Calculated properties

The (01-13) surface of CuZrS2 (space group P3m1) was studied in r²SCAN, where its surface energy γ equals 0.43 J m⁻².
The (111) surface of Ca2C2Te (space group C2/m) was studied in r²SCAN, where its surface energy γ equals 0.35 J m⁻².
The (10-13) surface of Mn3Zn2Ga (space group P-3m1) was studied in r²SCAN, where its surface energy γ equals 1.43 J m⁻².
Within r²SCAN, the (110) surface of WFe4B2P (space group I4/mcm) is found to have a surface energy γ of 2.28 J m⁻².
Within r²SCAN, the (110) surface of TiN (space group F-43m) is found to have a surface energy γ of 1.85 J m⁻².
The (10-11) surface of ZrMoN2 (space group P63/mmc) was studied in r²SCAN, where its surface energy γ equals 1.36 J m⁻².
The (100) surface of FrMoO3F (space group P4bm) was studied in r2SCAN+rVV10, where its surface energy γ equals 0.53 J m⁻².
Within r2SCAN+rVV10, the (114) surface of HgGa2SnAs4 (space group I-4) is found to have a surface energy γ of 0.75 J m⁻².
Within r²SCAN, the (111) surface of CsAgI2 (space group Cmcm) is found to have a surface energy γ of 0.12 J m⁻².
Within r²SCAN, the (110) surface of Pd3AgSe (space group Pa-3) is found to have a surface energy γ of 1.03 J m⁻².
The (101) surface of K4TlAgS4 (space group I222) was studied in r²SCAN (remark: may be polar), where its surface energy γ equals 0.35 J m⁻².
Within r²SCAN, the (10-11) surface of LiFe6Ge4 (space group R-3m) is found to have a surface energy γ of 1.32 J m⁻².
Within r²SCAN, the (02-21) surface of PbGe2O6 (space group P321) (remark: may be polar) is found to have a surface energy γ of 1.31 J m⁻².
Within r²SCAN, the (103) surface of Co2FeAl (space group P4/mmm) is found to have a surface energy γ of 2.62 J m⁻².
The (101) surface of LiSi2O3N (space group Pc) was studied in r²SCAN (remark: may be polar), where its surface energy γ equals 1.54 J m⁻².
The (331) surface of KNa2P (space group Fm-3m) was studied in r²SCAN, where its surface energy γ equals 0.36 J m⁻².
Within r²SCAN, the (100) surface of BaSr7Ti4Tc4O24 (space group Pmmm) (remark: may be polar) is found to have a surface energy γ of 1.76 J m⁻².
Within r²SCAN, the (103) surface of Mn2Cu (space group I4/mmm) is found to have a surface energy γ of 1.98 J m⁻².
Within r²SCAN, the (130) surface of Zr2Fe2In (space group Cmmm) is found to have a surface energy γ of 1.58 J m⁻².
The (10-1) surface of Mn3TiTc2O9 (space group Cc) was studied in r2SCAN+U (remark: may be polar), where its surface energy γ equals 1.48 J m⁻².
The (113) surface of MnCoB (space group Fmmm) was studied in r²SCAN, where its surface energy γ equals 2.32 J m⁻².
Within r²SCAN, the (20-21) surface of Nb3VBe4B4 (space group P-6m2) is found to have a surface energy γ of 3.24 J m⁻².
The (01-11) surface of MgZnBi (space group P-3m1) was studied in r2SCAN+rVV10, where its surface energy γ equals 0.39 J m⁻².
The (013) surface of WCoBe (space group Imma) was studied in r²SCAN, where its surface energy γ equals 3.19 J m⁻².